Computed values

Crystal & Case & Theory & Remark & Binding energy to the wall (positive if they attract) [eV] \\
\hline
dopant–vacancy pair (Al on the Hf site, O vacancy) at the head-to-tail 90° (011) domain wall in the Pca21 phase of HfO$_2$ & a twin that exchanges b and c, by the operation (a,c,b), charge +1, defect at (0, 0, 0) and (0.25, -0.25, -0.25) of the non-polar parent's cell, 3-fold O site, one defect per 74 Å² of wall & LDA on r²SCAN+rVV10 geometries & not checked against measurements; the periodic cell distorts the wall's potential step; the wall slides freely from some places; uncorrected for its images' field, which can attract the wall & 0.810 \\